Simulation summary

PET-MAD-S 1.6 (machine-learned potential) predicts that hexagonal AgZnSi in P-6m2, no. 187 has an enthalpy of formation of 0.3 eV/atom.

PBE gives Ir2PtNiSi4 in Pm (remark: doubtful: it includes the strain energy of another functional's geometry) an enthalpy of formation of -0.6 eV/atom.

SevenNet-l3i5 (machine-learned potential) predicts that rhombohedral CdZnO2 in R3m, no. 160 has an enthalpy of formation of -1.2 eV/atom.

PBE+D3(BJ) gives monoclinic Cu2ZnSnS3Se in C2, no. 5 (remark: doubtful: it includes the strain energy of another functional's geometry) an enthalpy of formation of -0.5 eV/atom.